DFT results

compound; system; functional; remark; smallest-magnitude principal value of the ⁷⁵As hyperfine tensor [MHz]; principal HFCC A(⁷⁵As), intermediate in magnitude [MHz]; principal HFCC A(⁷⁵As), greatest in magnitude [MHz]
zinc-blende GaAs; Sn substitutional on As, charge 0, spin 1/2, about C1 symmetry, nucleus: As with 4 Ga at 2.45 to 2.47 Å, 3.99 Å from the atom with the most spin; HSE06; "probably depends on the cell's size; sensitive to the k-mesh; the isotropic part lacks core polarization; in a test radical the isotropic part was over 25% off the all-electron value"; -1.19; -2.09; 51.5